Calculated properties

Within r²SCAN+U, CrSnSbO6 (P42nm) is found to have a net spin moment of 0.00 μ_B/atom.
The (112) surface plane of TiAl$_{2}$Si (I$\bar{4}$m2) (slab: large) was studied in RPBE, where its DFT-RPBE adsorption energy E$_{ads}$ of H equals -0.34 eV, its ΔE$_{ads}$(CH$_{3}$) at the RPBE level equals 0.39 eV and its ΔE(*H) − ΔE(*CH$_{3}$) (GGA-RPBE) equals -0.73 eV.
H$_{3}$AsO$_{3}$ (R3) was studied in r²SCAN+rVV10, where its depth of the hole polaron level equals 2.48 eV and its self-trapped hole (STH) binding energy equals 0.781 eV.
Pr₂HoSi₂ (#127) was studied in r2SCAN (remark: 4f moments left out; the magnetic order is undecided), where its maximum local magnetic moment equals 0.08 μ_B, its saturation magnetization equals 0.04 T, its magnitude of the spin polarisation P at the Fermi energy equals 2 % and its energy gain of the FM state over the most stable alternative spin configuration equals 1 meV per magnetic atom.
Within PBEsol, the (001) surface of Hf2Ag (I4/mmm) is found to have a vacuum work function of 4.28 eV.
Within r2SCAN, Hf3Ge (P42/n) is found to have a net spin moment of 0.00 μ_B/atom.
Within HSE06, TiSn4O10 (P-1) is found to have a calculated VBM–CBM gap of 3.70 eV.
The (0001) surface plane of GeAs$_{2}$Te$_{4}$ (R3m) was studied in r²SCAN+rVV10, where its γ$_{surf}$ equals 0.17 J/m2.